Calculated properties

compound, space group, case, theory, remark, result
Si, -, nearest-neighbor Pt_Si–H_i pair, HSE06, -, transition level ε(+1/0) measured from the VBM 0.33 eV; transition level ε(+1/0) measured down from the CBM 0.82 eV; transition level ε(0/-1) measured from the VBM 0.68 eV; transition level ε(0/-1) measured down from the CBM 0.47 eV
L12 Al3Sc, Pm-3m, S as a dilute alloying solute, r2SCAN, it replaces Al; with a chemical potential of -0.33 eV for the replaced atom, solution energy relative to the elemental solute 0.32 eV